initially bare hexagonal La2O3(0001), after replacing 5.8 O per nm² by 2 F each, 1.20 nm² cell | r2SCAN+rVV10 (remark: a rebuilt layer, which a real surface needn't reach; from a provisional projection; the slab may be too thin) | average F–La ICOHP of added F bonded to 3 La -2.41 eV | mean BO(F–La) by ICOBI, added F bonded to 3 La 0.28